Simulation summary

| compound | system | functional | remark | E_B(Hf 4f7/2) − E_B(substrate Hf 4f7/2) [eV] |
|---|---|---|---|---|
| clean monoclinic HfO₂(1̄11) slab | surface Hf atom (bonded to 6 O, and to O of the adsorbate; 1.3 Å below the adsorbate-free surface's top heavy atom) beside reacted SiMe3(OH) (split into C3H9OSi (on Hf) and H (on O)), θ = 0.76 nm⁻² | HSE06 ΔSCF on r2SCAN+rVV10 geometries | its lab check passed, but had no case like this; other products may be lower; less sure for a transition metal in a compound | -0.26 |